DFT results

CaMg(AsO4)F in C2/c, Cl on O's site, site 8f at 0.18 0.44 0.92 by r²SCAN with HSE06 band edges -> emission width at 300 K (hole capture at charge -1) 0.76 eV
orthorhombic ZnF2 in Pbcn, #60, (011) slab, top layer F, then Zn, from the bulk band edges by HSE06 -> electron affinity 3.6 eV
orthorhombic PtSnSe in Pca2_1, #29, Cl_Se by DD-RSH-CAM (remark: further charges may be stable) -> transition level above valence band (+1/0) 0.46 eV, transition level below conduction band (+1/0) 0.00 eV
Cd2Si2AsP3 in C2, O on P's site, site 4c at 0.25 0.24 0.3 by r²SCAN with HSE06 band edges -> zero phonon line (hole capture at charge -1) 1.36 eV, relaxation energy (hole capture at charge -1) 0.69 eV, mean phonon energy (hole capture at charge -1) 25 meV, classical barrier to nonradiative capture (hole capture at charge -1) 0.16 eV, emission peak if radiative (hole capture at charge -1) 0.67 eV, emission width at 300 K (hole capture at charge -1) 0.46 eV